{"compound": "Al18Au18PtS35", "space_group": "P3m1, #156", "method": "B3LYP", "magnetic moment [μ_B/atom]": 0.00}
{"compound": "Cd5Hg5Te2S8", "space_group": "Pmc21, #26", "method": "r2SCAN+rVV10", "magnetic moment [μ_B/atom]": 0.00}
{"compound": "TaCa4O4", "space_group": "P4/nmm, #129", "method": "DFT (r2SCAN)", "remark": "the magnetic order is undecided", "magnetic moment [μ_B/atom]": 0.02}
{"compound": "In2Sc3KSe6", "space_group": "Cmcm, #63", "method": "r2SCAN+rVV10", "magnetic moment [μ_B/atom]": 0.00}
{"compound": "CsRbGaAlSe4", "space_group": "C2", "method": "DFT (r2SCAN)", "magnetic moment [μ_B/atom]": 0.00}
{"compound": "Pr4O3I4", "space_group": "Pmm2, #25", "method": "rev-vdW-DF2", "remark": "4f moments left out", "magnetic moment [μ_B/atom]": 0.00}
{"compound": "PdScB3", "space_group": "Cmcm, #63", "method": "DFT (r2SCAN)", "magnetic moment [μ_B/atom]": 0.00}
{"compound": "SnPb3Te4", "space_group": "P4/mmm, #123", "method": "r2SCAN+rVV10", "magnetic moment [μ_B/atom]": 0.00}
{"compound": "Cs2Sr2Nb3O10", "space_group": "I4/mmm", "method": "r2SCAN+rVV10", "magnetic moment [μ_B/atom]": 0.00}
{"compound": "GaAsO4", "space_group": "I-4", "method": "HSEsol", "magnetic moment [μ_B/atom]": 0.00}
{"compound": "SmCoAl", "space_group": "Pnma", "method": "DFT (r2SCAN)", "remark": "4f moments left out", "magnetic moment [μ_B/atom]": 0.00}
{"compound": "NiAcC2", "space_group": "P4/nmm, #129", "method": "DFT (r2SCAN)", "magnetic moment [μ_B/atom]": 0.00}
{"compound": "Cs2Hg3C22", "space_group": "P-1", "method": "DFT (r2SCAN)", "magnetic moment [μ_B/atom]": 0.00}
{"compound": "Sn3CdO7", "space_group": "P-1, #2", "method": "DFT (r2SCAN)", "magnetic moment [μ_B/atom]": 0.00}
{"compound": "KNi4Sc16Ge4Te16", "space_group": "P-6m2", "method": "r2SCAN+rVV10", "magnetic moment [μ_B/atom]": 0.00}
{"compound": "ZnBe8Cu3", "space_group": "R3m, #160", "method": "DFT (r2SCAN)", "magnetic moment [μ_B/atom]": 0.00}
{"compound": "Ni5Ga2O8", "space_group": "Immm", "method": "hybrid DFT (HSE06)", "remark": "the magnetic order is undecided", "magnetic moment [μ_B/atom]": 0.13}
{"compound": "NiBi2GeO6", "space_group": "R3, #146", "method": "DFT (r2SCAN)", "magnetic moment [μ_B/atom]": 0.00}
{"compound": "Ga2Be4MgSi2N8", "space_group": "P2/c, #13", "method": "DFT (r2SCAN)", "magnetic moment [μ_B/atom]": 0.00}
{"compound": "Hg4Hf3C2", "space_group": "P-3m1, #164", "method": "DFT (r2SCAN)", "magnetic moment [μ_B/atom]": 0.00}
{"compound": "Ti2Mn6N7", "space_group": "P4/mmm, #123", "method": "DFT (r2SCAN)", "magnetic moment [μ_B/atom]": 0.46}
{"compound": "W12CuY11O48", "space_group": "P1, #1", "method": "r2SCAN+U", "remark": "the magnetic order is undecided", "magnetic moment [μ_B/atom]": 0.14}
{"compound": "ZrGeTe", "space_group": "P4/nmm, #129", "method": "r2SCAN+rVV10", "magnetic moment [μ_B/atom]": 0.00}
{"compound": "Na2SnP2O8", "space_group": "P-3, #147", "method": "DFT (r2SCAN)", "magnetic moment [μ_B/atom]": 0.00}